Calculated properties

With GGA-PBEsol, we obtain for H_i diffusion in wurtzite zinc(II) oxide (space group P63mc, No. 186) (path: the lowest for long-range travel, charge +1) (remark: a rival form or path lies close; not checked against measurements) a lowest principal component of the activation elastic dipole tensor, transition state minus the orientation average of the ground state (positive if the crystal expands) of -9.7 eV, a second-largest eigenvalue of the migration dipole tensor P_sad − ⟨Pgs⟩, ground state averaged over its orientations, positive sign for dilation of -2.9 eV and a highest principal value of the activation elastic dipole tensor (saddle point minus orientation-averaged ground state, positive for expansion) of -0.9 eV.
Calculations on B migration by the interstitial mechanism in HfSiO4 (space group I41/amd) (path: the lowest for long-range travel along one line, charge +3) with r²SCAN (remark: not checked against measurements) yield a lowest principal component of the activation elastic dipole tensor, transition state minus the orientation average of the ground state (positive if the crystal expands) of -6.2 eV, a second-largest eigenvalue of the migration dipole tensor P_sad − ⟨Pgs⟩, ground state averaged over its orientations, positive sign for dilation of 4.9 eV and a highest principal value of the activation elastic dipole tensor (saddle point minus orientation-averaged ground state, positive for expansion) of 8.0 eV.